Ni3V2O8 (space group Cmce) by LAK => elastic tensor component C33 234 GPa, elastic tensor component C44 61.9 GPa, elastic tensor component C66 67.7 GPa